Calculated properties

GGA-PBEsol predicts that monoclinic CdTaNbO$_{6}$ in #8 has a hole eff. mass (directional harmonic avg.) of 1.149 m0, a G$_{H}$ of 47.94 GPa, a Young's modulus E in the Hill approximation of 126.2 GPa, a maximum zone-centre phonon frequency ω$_{max}$ of the modelled cell of 833.6 1/cm, a CdTa$_{2}$O$_{6}$–CdNb$_{2}$O$_{6}$ mixing energy (C2/m endmembers as reference) of -0.302 meV per atom and a Hill-averaged Poisson ratio of 0.316.

AM05 predicts that rhombohedral KScSeTe in #160 has a hole eff. mass (directional harmonic avg.) of 0.319 m0.

rVV10 predicts that W2Mo3Se10 in Cm has a hole eff. mass (directional harmonic avg.) of 0.940 m0.

PBEsol+D3(BJ) predicts that InGaAl3Sb5 in Imm2 has a hole eff. mass (directional harmonic avg.) of 0.103 m0.

GGA-PBEsol predicts that orthorhombic Ga$_{3}$AlSb$_{4}$ in #38 (remark: doubtful: the gap is so narrow that the bands may be inverted) has a hole eff. mass (directional harmonic avg.) of 0.048 m0.

AM05 gives orthorhombic GaAl$_{3}$Sb$_{2}$As$_{2}$ in #38 a hole eff. mass (directional harmonic avg.) of 0.159 m0.

r²SCAN gives triclinic MgZn$_{3}$Ga$_{2}$P$_{2}$N$_{8}$ in #1 a hole eff. mass (directional harmonic avg.) of 1.061 m0, a G$_{H}$ of 103.6 GPa, a Young's modulus E in the Hill approximation of 263.2 GPa, a Mg$_{2}$GaPN$_{4}$–Zn$_{2}$GaPN$_{4}$ mixing energy (Pmn21 endmembers as reference) of -2.059 meV per atom, a Hill-averaged Poisson ratio of 0.270 and an isotropic aggregate V$_{P}$ of 7.971 km s⁻¹.

MS0 gives a 2D sheet of rhombohedral InSbO$_{3}$ in #148 (1L) a hole eff. mass (directional harmonic avg.) of 1.867 m0.